{"compound": "GeSiO₄", "space_group": "I4̄", "method": "r²SCAN", "shear elastic modulus [GPa]": 25, "modulus of elasticity [GPa]": 58}
{"compound": "Ni₃GaSn₂", "space_group": "P6/mmm", "system": "(101̄0) face, without spin polarization", "method": "r²SCAN", "E_vac − EF [eV]": 4.51}